Calculated properties

Formula, Case, Method, Remark, Result
a-In-Zn-O (cation ratio In:Zn = 2:1), "In atom (bonded to 6 O and 1 H; to 6 O without the defect; 2.11 Å from the defect) at interstitial H (charge -1; as H on metal; nearest metals In at 1.7 Å, Zn at 1.8 Å, In at 2.1 Å, In at 3.3 Å and In at 3.4 Å)", DFT (r2SCAN), "such values missed their lab check, which had only other elements; a learned potential made the glass; usually not the lowest form at this charge", ¹¹⁵In NMR quadrupolar coupling parameter C_Q -206 MHz; asymmetry η_Q of the quadrupole coupling tensor 0.25
amorphous InGaZnO4 of low density (5.24 g/cm³), "In atom (bonded to 6 O; 2.91 Å from the defect) at an O vacancy with one H 2.4 Å away (charge -1; as H on metal; the missing O was bonded to 1 Ga and 2 Zn; the metals nearest to the vacant site are Zn at 1.5 Å, Ga at 1.6 Å, Zn at 1.6 Å, Zn at 3.5 Å and Ga at 3.6 Å)", DFT (r2SCAN), "such values missed their lab check, which had only other elements; a learned potential made the glass; metals trap two of the electrons, and in HSE06 such forms are almost never as stable as charge +1", ¹¹⁵In NMR quadrupolar coupling parameter C_Q 204 MHz; asymmetry η_Q of the quadrupole coupling tensor 0.84
a-In-Zn-O (cation ratio In:Zn = 5:1), "In atom (bonded to 5 O; 3.66 Å from the defect) at interstitial H (charge +1; as a hydroxyl; nearest metals Zn at 2.3 Å, In at 2.4 Å, In at 2.4 Å, In at 2.6 Å and In at 3.7 Å)", DFT (r2SCAN), "such values missed their lab check, which had only other elements; a learned potential made the glass; the sign means little, as η is near 1", ¹¹⁵In NMR quadrupolar coupling parameter C_Q 328 MHz; asymmetry η_Q of the quadrupole coupling tensor 0.91
a-In-Zn-O (cation ratio In:Zn = 1:2), "In atom (bonded to 6 O; 3.78 Å from the defect) at interstitial H (charge -1; as H on metal; nearest metals Zn at 1.9 Å, In at 1.9 Å, Zn at 1.9 Å, Zn at 3.2 Å and Zn at 3.2 Å)", LAK on r²SCAN geometries, "such values missed their lab check, which had only other elements; a learned potential made the glass; usually not the lowest form at this charge; includes a lasting rearrangement of the glass", ¹¹⁵In NMR quadrupolar coupling parameter C_Q -158 MHz
amorphous oxide with a metal composition of In:Ga:Zn = 2:1:1, "In atom (bonded to 7 O; 3.69 Å from the defect) at an O vacancy holding one H (charge +1; as H on metal; the missing O was bonded to 1 In and 2 Ga; nearest metals Ga at 1.7 Å, Ga at 2.2 Å, In at 2.3 Å, In at 3.0 Å and Zn at 3.4 Å)", HSE06 on r²SCAN geometries, "such values missed their lab check, which had only other elements; a learned potential made the glass; the sign means little, as η is near 1", ¹¹⁵In NMR quadrupolar coupling parameter C_Q -266 MHz
a-In-Zn-O (cation ratio In:Zn = 1:3), "In atom (bonded to 5 O; 3.31 Å from the defect) at an O vacancy holding one H (charge +1; as H on metal; the missing O was bonded to 1 In and 3 Zn; nearest metals In at 1.8 Å, Zn at 2.1 Å, Zn at 2.2 Å, Zn at 2.2 Å and In at 3.3 Å)", HSE06 on r²SCAN geometries, "such values missed their lab check, which had only other elements; a learned potential made the glass", ¹¹⁵In NMR quadrupolar coupling parameter C_Q 305 MHz
amorphous In-Ga-Zn oxide (In:Ga:Zn = 2:3:1), "In atom (bonded to 5 O at 2.05 to 2.26 Å), defect-free, quenched sample 6", DFT (r2SCAN), "such values missed their lab check, which had only other elements; a learned potential made the glass; the sign means little, as η is near 1", ¹¹⁵In NMR quadrupolar coupling parameter C_Q 162 MHz; asymmetry η_Q of the quadrupole coupling tensor 0.97
a-In-Ga-O (cation ratio In:Ga = 1:1), "In atom (bonded to 5 O; 3.89 Å from the defect) at interstitial H (charge +1; as a hydroxyl; nearest metals Ga at 2.3 Å, Ga at 2.4 Å, Ga at 2.7 Å, Ga at 2.8 Å and In at 2.9 Å)", LAK on r²SCAN geometries, "such values missed their lab check, which had only other elements; a learned potential made the glass", ¹¹⁵In NMR quadrupolar coupling parameter C_Q 262 MHz